{"compound": "Ni₅IrWTa", "space_group": "Amm2", "method": "PBEsol", "formation energy [eV per atom]": -0.29}
{"compound": "Rh₃Li₂NaS₆", "space_group": "R-3", "system": "under uniaxial strain of +1.6% in the [0001] direction", "method": "HSE06", "volume [Å³ per atom]": 16.6}
{"compound": "ZnMg₃N₂O", "space_group": "P4/mmm", "method": "r2SCAN", "bulk modulus [GPa]": 131}
{"compound": "Al₅CuMn₂", "space_group": "Amm2", "method": "r2SCAN", "density of states within about 0.4 eV of the Fermi level [states/eV per atom]": 0.336, "spin polarisation near the Fermi level [%]": -18.26, "largest spin moment on one atom [μB]": 2.701}
{"compound": "Ni₂RhCr", "space_group": "F222", "method": "mBEEF", "net magnetic moment [μB per atom]": 0.18}
{"compound": "Zn₄SnTe₅", "space_group": "R-3m", "method": "PBEsol", "density of states within about 0.2 eV of the Fermi level [states/eV per atom]": 0.209}
{"compound": "Zn₃Mg₃S₂Se₄", "space_group": "Cm", "method": "MACE-MPA-0 (machine-learned potential)", "volume [Å³ per atom]": 24.2}
{"compound": "FeRbF₆", "space_group": "R-3m", "system": "uud spin arrangement", "method": "EV93", "largest spin moment on one atom [μB]": 2.382}
{"compound": "AlLuZnS₄", "space_group": "I-4", "method": "PBEsol", "lowest optical phonon at the zone centre (negative if imaginary) [cm⁻¹]": 77.08}
{"compound": "vanadium monoboride", "space_group": "I4₁/amd", "system": "at 10 GPa", "method": "PBEsol+DMFT", "calculated band gap [eV]": 0.00, "measured": "VB (Cmcm) at ambient pressure: band gap = 0 eV (metallic, no gap)"}
{"compound": "NiIrCoTa", "space_group": "Pmmm", "method": "PBEsol", "remark": "without LO-TO splitting", "highest zone-center phonon frequency [cm⁻¹]": 257}
{"compound": "LiHfRhGe", "space_group": "F-43m", "method": "PBEsol", "Poisson's ratio (Hill average)": 0.297, "longitudinal speed of sound in a polycrystal [km/s]": 4.936, "transverse speed of sound in a polycrystal [km/s]": 2.652, "elastic Debye temperature [K]": 361.2}
{"compound": "C₁₀H₁₄MgN₄O₈", "space_group": "P-1", "system": "(001) in-plane biaxial strain of -0.75%", "method": "HSE06+D3", "calculated band gap [eV]": 4.81}
{"compound": "Cs2YbBrCl3", "space_group": "Cmcm", "method": "mTASK", "mean electron effective mass [electron masses]": 0.67}
{"compound": "TiHfCa₂O₆", "space_group": "I4/m", "system": "at 1.5 GPa", "method": "PBEsol", "remark": "doubtful", "hole mass (harmonic mean over directions) [m_e]": 0.706}
{"compound": "AlFe₂Re", "space_group": "F-43m", "system": "in the MnFe₂Al lattice", "method": "PBEsol", "net magnetic moment [μB per atom]": 0.65}